DFT results

Calculations on an In atom (bonded to 5 O; to 6 O without the defect; 3.78 Å from the defect) at an O vacancy holding one H (charge -1; as H on metal; the missing O was bonded to 3 In; nearest metals In at 2.0 Å, In at 2.0 Å, In at 2.2 Å, In at 3.3 Å and In at 3.8 Å) in amorphous In-Zn-O with In:Zn = 2:1 with HSE06 on r²SCAN geometries (remark: such values missed their lab check, which had only other elements; a learned potential made the glass; the structure isn't a minimum in HSE06; it may ionize in a larger cell; metals trap two of the electrons, and in HSE06 such forms are almost never as stable as charge +1; includes a lasting rearrangement of the glass) yield a quadrupole coupling constant C_Q of ¹¹⁵In of -331 MHz.
With LAK on r²SCAN geometries, we obtain for an In atom (bonded to 4 O and 1 H; to 5 O without the defect; 1.99 Å from the defect) at an O vacancy holding one H (charge +1; as H on metal; the missing O was bonded to 2 In and 1 Ga; nearest metals Ga at 1.9 Å, In at 2.1 Å, In at 2.5 Å, Ga at 3.3 Å and In at 3.7 Å) in a-InGaZnO$_{4}$ at a low density of 4.75 g/cm³ (remark: such values missed their lab check, which had only other elements; a learned potential made the glass) a quadrupole coupling constant C_Q of ¹¹⁵In of 288 MHz.
With r²SCAN, we obtain for an In atom (bonded to 5 O at 2.00 to 2.20 Å) in amorphous 3:2:1 indium-gallium-zinc oxide (defect-free, quenched sample 1) (remark: such values missed their lab check, which had only other elements; a learned potential made the glass) a quadrupole coupling constant C_Q of ¹¹⁵In of -150 MHz and an EFG asymmetry parameter η of 0.36.
Calculations on an In atom (bonded to 5 O at 2.07 to 2.18 Å) in amorphous In-Zn-O with In:Zn = 1:1 (defect-free, quenched sample 1) with r²SCAN with semicore states (remark: such values missed their lab check, which had only other elements; a learned potential made the glass) yield a quadrupole coupling constant C_Q of ¹¹⁵In of 99 MHz.